Computed values

According to r²SCAN, tetragonal TiMoAl2 in P4/mmm has a L* value of 80, a color coordinate a* of -1, a CIE b* of 8 and a chroma C* of 8.

According to r²SCAN, cubic Ba2IrAuZn6 in Fm-3m (remark: metallic, and in good metals electrons carry most of the heat) has a Pugh ratio (K/G) of 2.36, a longitudinal elastic wave velocity (vl) of 3.77 km/s, a transverse speed of sound of 1.96 km/s, an average speed of sound of 2.19 km/s, a θ_Debye of 228 K and a theoretical minimum κL of 0.52 W/m·K.

At the HSE06 level, hexagonal Rb3K3Te2S4 in P-62m shows a calculated minimum direct band gap of 1.73 eV, a calculated band-gap energy (incl. SOC) of 0.99 eV and a calculated Eg^dir (with SOC) of 1.74 eV.

According to r2SCAN+U, triclinic BaMnP2O7 in P-1 has an effective hole mass along a direction tilted 43° from the normal to the b–c plane of 24 m_0.

At the r²SCAN level, Hf2Au8Al in Immm shows a 5d-projected local density of states at the Fermi level per eV per hafnium atom of 0.68, a 5d-projected local density of states at the Fermi level per eV per gold atom of 0.068 and a 3p-projected local density of states at the Fermi level per eV per aluminum atom of 0.18.

At the r²SCAN level, FeCoSi in P-62m shows an absorption cross section per particle volume (C_abs/V) for a small sphere immersed in water, 400 to 700 nm of 15 μm²/μm³ and an absorption cross section per particle volume (C_abs/V) for a small sphere immersed in water, 700 to 1350 nm of 3.8 μm²/μm³.

At the r2SCAN+rVV10 level, rhombohedral K2Hf(OH)6 in R-3 shows an average Bader volume of K of 19.3 Å^3, an average Bader volume of Hf of 9.9 Å^3, an average Bader volume of O of 16.4 Å^3 and an average Bader volume of H of 1.6 Å^3.

According to r2SCAN shifted to the HSE06 gap, cubic K4Ca(CN2)3 in Im-3m has an absorption threshold for vertical transitions at α = 10 μm⁻¹ of 5.34 eV, a direct contribution to the absorption coefficient at 589 nm of 0.00 per μm and a η_max of an ideal 0.5 μm thick solar cell (direct transitions only) of 0.0 %.

At the r²SCAN level, rhombohedral Sr3Rh7Zn2 in R-3m shows a closest Rh–Zn contact distance of 2.57 Å, a NN Rh–Rh separation of 2.68 Å, a closest Sr–Rh contact distance of 3.11 Å and a closest Sr–Zn contact distance of 3.15 Å.

At the r²SCAN level, tetragonal BaH(OH) in P4/nmm shows a ΔE_hull of 0.0 meV/atom, a cohesion energy of 3.85 eV atom⁻¹ and a crystal density of 4.60 g cm⁻³.

At the r²SCAN level, monoclinic Mg3CuGa3 in C2/m shows an interband contribution to ε2 at 3 eV of 17 and an interband contribution to ε2 at 5 eV of 3.4.

According to r²SCAN, monoclinic EuSnF7 in P21/c has a Eu 5d electron count per atom (filled states) of 0.9, a VBM-referenced center of mass of the occupied Eu 5d partial DOS of -3.23 eV, a Eu 4f electron count per atom (filled states) of 6.1, a VBM-referenced center of mass of the occupied Eu 4f partial DOS of -0.55 eV, a Sn 5s electron count per atom (filled states) of 0.5 and a VBM-referenced center of mass of the occupied Sn 5s partial DOS of -6.64 eV.

At the r²SCAN level, orthorhombic WMo2MnB4 in Amm2 shows an enthalpy of formation of -0.5 eV atom⁻¹.

According to r2SCAN+rVV10, triclinic TaSe4At in P-1 has an avg. Bader charge (Ta) of 1.80 e, an avg. Bader charge (Se) of -0.41 e and an avg. Bader charge (At) of -0.15 e.

According to r²SCAN, HfNbCAs in P-3m1 has an enthalpy of formation of -1.0 eV atom⁻¹.

At the r²SCAN level, tetragonal ScAgSn2 in P4/mmm shows an avg. Bader charge (Sc) of 1.44 e, an avg. Bader charge (Ag) of -0.44 e and an avg. Bader charge (Sn) of -0.50 e.

At the r²SCAN level, orthorhombic HfRu6Al5 in Immm shows an avg. Bader charge (Hf) of 1.62 e, an avg. Bader charge (Ru) of -1.90 e and an avg. Bader charge (Al) of 1.96 e.

According to r²SCAN, monoclinic Sr2PtAg3 in Cm has a reflectivity (450 nm) of 46 %, a reflectivity (550 nm) of 56 %, a reflectivity (633 nm) of 55 % and a reflectivity (650 nm) of 54 %.

According to HSE06, orthorhombic sodium tetrabromogallate in Pnma has a calculated bandgap of 4.8 eV.

According to r²SCAN, monoclinic NaTlP2O6 in C2/c has a hole effective mass at 9 degrees from the direction perpendicular to the ab plane of 1.4 m_0, a hole effective mass at 9° from the a axis of 3.3 m_0 and a hole effective mass along the b axis of 13 m_0.

According to r²SCAN, Sc6Co2Rh in Immm has a stiffness coefficient c11 of 148 GPa, a stiffness coefficient c12 of 64.2 GPa, a stiffness coefficient c13 of 51.0 GPa, a stiffness coefficient c22 of 130 GPa, a stiffness coefficient c23 of 63.7 GPa and a stiffness coefficient c33 of 144 GPa.

According to r²SCAN, tetragonal Nb5W4Rh in P4/mmm has an unscreened plasma energy of the conduction electrons of 5.02 eV, a minimum Drude plasma frequency over polarization directions of 4.34 eV, a lowest plasmon energy of 14.28 eV, a plasmonic figure of merit −ε′/ε″ at 633 nm of 0.37, an opaque-surface solar absorptance α_sol of 33 % and a daylight transmittance of a 10 nm film of 19 %.

According to r²SCAN, K2Ru3O8 in C2/m has an avg. Bader charge (K) of 0.88 e, an avg. Bader charge (Ru) of 1.99 e and an avg. Bader charge (O) of -0.97 e.

According to r²SCAN, Mg3NiGa3Ge2 in P-62m has a 3d-projected local density of states at the Fermi level per eV per nickel atom of 0.081, a 4s-projected local density of states at the Fermi level per eV per gallium atom of 0.028, a 4p-projected local density of states at the Fermi level per eV per gallium atom of 0.14, a 4s-projected local density of states at the Fermi level per eV per germanium atom of 0.008 and a 4p-projected local density of states at the Fermi level per eV per germanium atom of 0.33.